First-principles data

## Cd2MgBeS2Se2 [Pm]
PET-OMat-S (machine-learned potential) results
volume per atom: 23.9 Å^3/atom

## Mo3Se3S2Te [P1]
r2SCAN+rVV10 results
volume per atom: 21.2 Å^3/atom

## CuCoS2 [P21/m]
HSE results
remark: doubtful
volume per atom: 16.2 Å^3/atom

## Cs4Na2Li2TeSe3 [Fmm2]
B3LYP results
volume per atom: 35.3 Å^3/atom